Pb2CsS2F in Imm2 / r²SCAN / volume: 28 Å³/atom
Al3HfScC4 in P63mc / PBEsol, quasi-harmonic to first order / direction-averaged linear CTE at 300 K from PBEsol: 6.8 10⁻⁶/K / average linear thermal expansion coefficient from 300 to 1000 K calculated with PBEsol: 8.4 10⁻⁶/K / average Grüneisen parameter at 300 K (PBEsol): 1.46 / PBEsol thermal pressure coefficient at 300 K: 3.68 MPa/K